Simulation summary

HSE06 on r²SCAN geometries predicts that a Zn atom (bonded to 4 O; 3.73 Å from the defect) at an O vacancy holding one H (charge +1; as H on metal; the missing O was bonded to 2 In and 1 Ga; nearest metals Ga at 1.9 Å, In at 2.1 Å, In at 2.5 Å, Ga at 3.3 Å and In at 3.7 Å) in InGaZnO$_{4}$ (amorphous, low density, 4.75 g/cm³) (remark: such values missed their lab check; a learned potential made the glass) has a quadrupole coupling C_Q of ⁶⁷Zn of -22.8 MHz.